* Sn2GeSiO8 in Cmm2: revTPSS calculated smallest direct gap 1.672 eV